1. CaMg6Zn2 in P4/mmm: r2SCAN number of 3d electrons per zinc atom in filled states 10, mean energy of the filled zinc 3d states measured from the Fermi level -7.40 eV
2. BaY2F8 (BYF) in P4/mmm: HSE06 calculated smallest direct gap 8.44 eV, calculated band gap with SOC 8.44 eV
3. Pt4CuZn5 in P4/mmm: r2SCAN CIELAB lightness L* 83, CIE a* 0.00, CIELAB b* 9, chroma C* 9
4. Y2ThSi4 in Immm: r2SCAN ε″ (interband, 3 eV) 12, ε″ (interband, 5 eV) 8.6
5. MnAgZn in P4/nmm: r2SCAN Mn 3d projected DOS at the Fermi level (states/eV per Mn atom) 0.53, Ag 4d projected DOS at the Fermi level (states/eV per Ag atom) 0.038, Zn 3d projected DOS at the Fermi level (states/eV per Zn atom) 0.009
6. CePtGe in Pmmn: r2SCAN number of 4s electrons per germanium atom in filled states 1.4, mean energy of the filled germanium 4s states measured from the Fermi level -8.79 eV, number of 4p electrons per germanium atom in filled states 2.8, mean energy of the filled germanium 4p states measured from the Fermi level -2.96 eV
7. Y2AuAl3 in Cm: r2SCAN cell volume per atom 21.0 Å^3/atom
8. C13H17NO3 in P-1: r2SCAN+rVV10 hole effective mass along a direction 19° from [110] 5.2 m_e, hole effective mass along a direction 11° from [1−10] 10 m_e
9. ScTaFe2 in Fm-3m: r2SCAN wavelength of the reflectance dip 570 nm, reflectivity at the bottom of the spectral dip 51 %
10. Sm2CuAs3O in Pnma: r2SCAN modulus of the oxygen nuclear quadrupole coupling e²Qq/h 0.588 MHz, highest zero-field quadrupole resonance frequency of the O nuclei 0.176 MHz
11. GdCd2 in P6/mmm: r2SCAN m(Gd) 7.36 Bohr magnetons
12. ordered Hf0.5Zr0.25Ti0.25N in P2/m: r2SCAN real permittivity ε′ at 633 nm -13, optical dielectric constant (imaginary part, 633 nm) 3.9